DFT results

crystal; space group; system; method; remark; result
carbon-doped silicon (Fd-3m) with a substitutional dopant concentration of 3.9×10²⁰ cm⁻³ (0.781 at.%); -; periodically repeated neutral dopants, lattice constants fixed at the undoped r2SCAN values, no SOC; TASK on r2SCAN geometries; the same calculation in HSE06 missed its lab check; theoretical bandgap shift upon doping, measured between the host-like band edges -0.008 eV
clean Cu(111); -; Si atom (bonded to H and 3 C) of intact adsorbed SiHMe3, at a coverage of 1.14/nm²; PBEsol ΔSCF on r2SCAN+rVV10 geometries; not checked against measurements; core-level Si 2p3/2 binding-energy shift (relative to Si bonded to H and 3 C in gaseous SiHMe3, after adding the adsorbate-free surface's work function) -0.88 eV
polar orthorhombic (Pca21) Hf0.5Zr0.5O2 with Ca on 3.12% of the cation sites and compensating vacancies on 1.56% of the O sites; -; (111) film at +3% biaxial strain, one quasi-random Zr16Hf15CaO63 cell, single domain, axis 1 the long one and 3 along the polarization as counted from fluorite; DFT (r2SCAN); not checked against measurements; "elastic constant C11 177 GPa; elastic constant C22 349 GPa; elastic constant C33 355 GPa; elastic constant C23 98 GPa; elastic constant C13 33 GPa; elastic constant C12 56 GPa"
amorphous Al2O3 with 7.2 OH/nm²; -; "bis(ethylcyclopentadienyl)ruthenium adsorbed on a full inhibitor layer of bis(dimethylamino)dimethylsilane (bound by SiMe2(NMe2)2 + H* → SiC4H12N* + C2H7N; 1.8 per nm²), at a gas pressure of 10 Pa, in a 1.11 nm² simulation cell"; transition-state theory on HSE06-D3(BJ)//r2SCAN+rVV10; "not checked against measurements; one patch of a glass that a learned potential made; the slab has a lower form; with estimated vibrations"; log10 θeq of the intact molecule at 250 °C, neglecting reactions -7.8
bismuth adatom on a single layer of GaS in vacuum, with no substrate; -; -; hybrid DFT (HSE06); "the defect holds the carrier little better than the perfect sheet does; such values missed their lab check"; "trap level Et − Ev (2+/+) -0.50 eV; trap depth Ec − Et (2+/+) 3.74 eV; (+2/+1) charge transition level relative to the vacuum level -7.28 eV"
low-density a-InGaZnO4 (ρ = 5.53 g/cm³); -; "O atom (neighbours Ga at 1.82 Å (which has 4 O), Zn at 2.02 Å (5 O), In at 2.08 Å (5 O); 2.38 Å from the defect) at an O vacancy (charge +2; the missing O was bonded to 1 In and 2 Ga; nearest metals In at 2.3 Å, Ga at 2.5 Å, Zn at 2.9 Å, Ga at 3.1 Å and Ga at 3.5 Å)"; LAK ΔSCF on r2SCAN geometries; "not checked against measurements; a learned potential made the glass; without the cell's charged background, about 0.2 eV higher per unit of positive charge"; O 1s core-level binding energy shift relative to the O average in the defect-free film 0.49 eV
aqueous cleavage of the Ga-O bond of Ga(OH)2(H2O)-OIn(OH)2(H2O) (a cluster model of an oxide of In, Ga, Zn or Sn, such as IGZO or ITO) by HF with H3O⁺; -; 1 M pre-complexed etchant, +3 explicit H2O, new metal-ligand bond forms first; LC-ωPBE-D3(BJ)/SMD//B3LYP-D4; "this method missed its lab check; the metal has fewer neighbors than in many solids, so may react far more easily than its film; the metal may hold too few waters; ωB97M-V's barriers on metals are below measured ones; forms with a further bridge, which can be much lower, were left out"; "Gibbs free energy barrier at 25 °C (largest rise from the reactants or any preceding minimum) 53.0 kJ/mol; log10 k (Eyring, per bond, k in s⁻¹, 25 °C, 1 M preassociated etchant) 3.5"
interstitial N at the (211) twin boundary in θ-CuAl2; -; most stable site, one solute atom per 0.74 nm²; DFT (r2SCAN); -; "shortest N–Al interatomic distance involving the solute 1.84 Å; N solute charge from Bader analysis -2.55 e; Voronoi volume VV of solute N 10.5 Å³"
Co(CO)2(NO)* → Co(CO)2* + NO* on Si-terminated CoSi2(111); -; -; harmonic transition-state theory on optB88-vdW//rev-vdW-DF2; "the same calculation in rev-vdW-DF2 missed its lab check on barriers; only an estimate, as no saddle converged; a reactant or product has no intact minimum"; lg(k_rev/s⁻¹) at 300 °C, site-normalised, unit coverages 4.6
amorphous SiO2 with 4.1 Si-CH3 per nm²; -; "surface O atom (bonded to Si, and to Hf of the adsorbate; 0.7 Å below the adsorbate-free surface's top heavy atom) beside reacted HfI4 (split into HfI3 (on O) and I (on Si)), coverage 0.69 per nm²"; r2SCAN on r2SCAN+rVV10 geometries; "one small patch, and a learned potential made the glass; other products may be lower"; "Bader atomic charge q(O) in the electronic ground state -1.40 e; QTAIM charge of O in the presence of the core hole, including the hole's charge -0.82 e"
amorphous HfO2 with 6.7 OH groups/nm²; -; "surface Hf atom (bonded to 6 O, and to S of the adsorbate; 3.3 Å below the adsorbate-free surface's top heavy atom) beside intact adsorbed H2S, at a coverage of 0.84/nm²"; PBEsol ΔSCF on r2SCAN+rVV10 geometries; "its lab check passed, but had no case like this; one small patch, and a learned potential made the glass; less sure for a transition metal in a compound"; Hf 4f7/2 core-level shift with respect to the substrate line 0.23 eV
Al-doped orthorhombic Pbcn HfO2 with 6.25% of cation sites doped and charge-compensating O vacancies on 1.56% of O sites; -; in-plane cell vectors of the polar phase's (111) plane scaled by +1% biaxial strain, own orientation of lowest energy, one special quasi-random Hf30Al2O63 cell; DFT (r2SCAN); not checked against measurements; energy referenced to the polar Pca21 film 18.4 meV per formula unit
NiSi; Pnma; W migration by the vacancy mechanism, on Ni's site, paired with a vacancy of Ni, axes b < a < c; RPBE on r2SCAN geometries; "not checked against measurements; activation energies built on it missed their lab check"; "migration barrier Em (∥ [010]) 2.07 eV; upper bound on the migration barrier for three-dimensional diffusion 2.30 eV; maximum saddle-point energy of the dopant-moving jumps, with the lowest dopant–vacancy pair as zero 2.07 eV"
Ta vacancy on CuAl2-structured Ta2Si(211) with Si termination; -; lowest-energy displacement pattern found for the top atoms in the termination's own unit cell; DFT (r2SCAN); "not checked against measurements; a lower path may exist; a lower form of the defect may exist; may include the magnetism of the slab's underside; uses lower magnetic states in which it wasn't relaxed; this form of the face wouldn't be stable in equilibrium"; "effective attempt frequency ν* (Vineyard) for migration along [-111] 24 THz; imaginary frequency of the transition state for diffusion along [-111] (absolute value) 2.1 THz"
clean (100) surface of TiN; -; O atom (bonded to C and Si, and to Ti of the surface) of intact adsorbed SiMe3(OEt), at a coverage of 0.86/nm²; r2SCAN ΔSCF on r2SCAN+rVV10 geometries; "its lab check passed, but had no case like this; the hole is probably overscreened in this small cell"; oxygen 1s electron binding energy below the Fermi level after calibration against a single experimental peak 534.07 eV
rock-salt-structured MgO with Mg-site Be substitution (6 in 16 f.u.); -; lowest-energy configuration found, zero stress, space group P1, pseudocubic axes with a ≤ b ≤ c; DFT (PBEsol); "not checked against measurements; the rock-salt cell is probably only metastable; the rock-salt cell is far from its ideal form; includes local shifts around the defects"; "site-averaged Mg polar displacement δa 0.220 Å; avg. Mg polar shift ∥ b 0.216 Å; mean Mg polar displacement along the c axis 0.094 Å; ionic polarisation using formal charges 17.2 μC/cm2"
Pbcn ZrO2 (101) slab in vacuum (12 cation layers); -; indices defined for lattice constants 5.0, 5.6, 5.2 Å, nothing adsorbed; one-shot HSE06 on r2SCAN+rVV10 orbitals and geometries; not checked against measurements; ΔE_bulk of the parent phase relative to the m-phase (P21/c) 108.6 meV per cation
perovskite-type CaTiO3; -; (001) layer biaxially strained by -1%, P21/m space group; DFT-LDA; not checked against measurements; "ΔE_strain relative to the unstrained structure 11.7 meV per formula unit; average biaxial stress (+ tensile, − compressive) -3.8 GPa"
gas-phase electron-impact dissociative ionization IF3 + e⁻ → F⁺ + IF2 + 2e⁻; -; -; r2SCAN-D4//ωB97X-D3(BJ); not checked against measurements; 0 K thermochemical limit for the reaction 20.50 eV
platinum; Fm-3m; suspended (110)-oriented film, 1.8 nm in thickness,, 13 monolayers; RPBE on rescaled PBEsol geometries; this method missed its lab check on elements' work functions; workfunction ϕ 5.08 eV
wurtzite-structure GaN containing 16.7 at.% magnesium and 16.7 at.% silicon relative to total cations; -; (0001) film, equibiaxial strain 0%, one SQS realization (Ga32Mg8Si8N48), single polarization domain; DFT (PBEsol); not checked against measurements; "elastic constant C11 322 GPa; elastic constant C12 123 GPa; elastic constant C13 94 GPa; elastic constant C33 339 GPa; elastic constant C44 88 GPa"
a free-standing (100) film of 6 cation layers cut from rutile (P42/mnm) SnO2; -; in-plane lattice relaxed, with areas as cut, bare; r2SCAN on r2SCAN+rVV10 geometries; not checked against measurements; "surface energy σ (mean of both faces) 1.41 J/m2; relative energy E_rel (bulk P42/mnm rutile = 0) 446.2 meV per cation; magnitude of the vacuum-level offset between the two faces 0.00 eV"
gas-phase ion-pair formation e⁻ + GaMe(SiMe3) → GaMe⁺ + SiMe3⁻ + e⁻; -; -; ωB97M-V//ωB97X-D3(BJ); not checked against measurements; 0 K thermochemical limit for the reaction 8.11 eV
amorphous In-Zn mixed oxide with a molar In-to-Zn ratio of 1:2; -; "Zn atom (bonded to 4 O and 1 H; to 5 O without the defect; 1.94 Å from the defect) at an O vacancy holding one H (charge +1; as H on metal; the missing O was bonded to 1 In and 2 Zn; nearest metals Zn at 1.9 Å, In at 2.0 Å, Zn at 2.0 Å, In at 3.2 Å and Zn at 3.3 Å)"; HSE06 on r2SCAN geometries; "such values missed their lab check; a learned potential made the glass"; ⁶⁷Zn quadrupolar coupling constant C_Q -10.7 MHz